Computed values

HSE06 on r2SCAN geometries run on amorphous InGaZnO4 (cooled at 270 K/ps), Ga atom (bonded to 4 O at 1.79 to 1.87 Å), defect-free, quenched sample 4 (remark: such values missed their lab check; a learned potential made the glass) finished: ⁷¹Ga quadrupolar coupling constant C_Q = -18.1 MHz
r2SCAN-D4//ωB97X-D3(BJ) run on gas-phase dissociation GeMe3(OSiH3) → GeMe3 + SiH3O (remark: not checked against measurements) finished: bond dissociation energy at 0 K = 4.58 eV
ωB97M-V//ωB97X-D3(BJ) run on reaction Ca(O2CH)(g) + e⁻ → Ca(g) + O2CH⁺(g, rearranged) + 2e⁻ (remark: not checked against measurements) finished: thermodynamic energy threshold E_thr at 0 K = 12.05 eV
HSE06 on r2SCAN geometries run on 3C-SiC (F-43m) with In on 6.25% of the C sites (3.0×10²¹ cm⁻³), periodic array of neutral dopants, at the undoped r2SCAN lattice, no spin-orbit coupling (remark: not checked against measurements; the valence band edge is ill-defined) finished: calculated centre of gravity of the impurity band in the band gap above the top of the valence band = 1.55 eV, calculated E_min − E_VBM for the impurity band in the gap = 1.05 eV, calculated upper edge of the dopant-induced band in the gap with respect to the valence-band maximum = 2.15 eV, electron occupancy of the impurity band in the bandgap = 83 %, In character of the in-gap impurity band = 31 %, combined contribution of the sites adjacent to the In dopant to the in-gap defect band = 26 %
r2SCAN on r2SCAN+rVV10 geometries run on pristine CoSi2(111) terminated by a complete Si–Co–Si triple layer, I atom (bonded to Si, and to Co of the surface) of intact adsorbed SiH2I2, θ = 0.91 nm⁻² (remark: at best metastable, as a reacted form is lower) finished: ground-state Bader charge of I = -0.36 e, Q_Bader of I (final state, incl. core-hole charge) = -0.01 e, Bader electrons gained by the adsorbate upon core-hole creation (overestimates the charge transfer) = 0.70
r2SCAN meta-GGA run on Ga2O3 (amorphous), Ga atom (bonded to 5 O; 3.27 Å from the defect) at an O vacancy (charge +2; the missing O was bonded to 3 Ga; nearest metals Ga at 2.2 Å, Ga at 2.3 Å, Ga at 2.7 Å, Ga at 3.3 Å and Ga at 3.8 Å) (remark: such values missed their lab check; a learned potential made the glass) finished: ⁷¹Ga quadrupolar coupling constant C_Q = 7.7 MHz, quadrupole asymmetry parameter η = 0.60
scalar-relativistic r2SCAN run on Sc–Hg pair (neutral atoms, isolated), positive sign corresponds to δ+ on Hg, lowest electronic state obtained finished: electric dipole moment μ(r = 0.7 Å) = -3.17 D, electric dipole moment μ(r = 0.8 Å) = -2.72 D, electric dipole moment μ(r = 0.9 Å) = -2.89 D, electric dipole moment μ(r = 1 Å) = -3.45 D, electric dipole moment μ(r = 1.1 Å) = -4.18 D, electric dipole moment μ(r = 1.2 Å) = -4.87 D
B2GP-PLYP-D3(BJ)//ωB97X-D3(BJ) run on gas-phase dissociative electron attachment e⁻ + MoO(OMe) → MoO + OCH3⁻ (remark: not checked against measurements) finished: thermodynamic energy threshold E_thr at 0 K = 3.15 eV